S on As's site with added H near the interface of Al2O3 on As-terminated In0.5Ga0.5As(001), 4.0 Å into the In0.5Ga0.5As from interface 1, the upper As-terminated (001) face of In0.5Ga0.5As against Al2O3 / DFT (r2SCAN) (remark: one site in one model; shallow levels aren't counted) / stable charge across the gap of In0.5Ga0.5As 0.00 e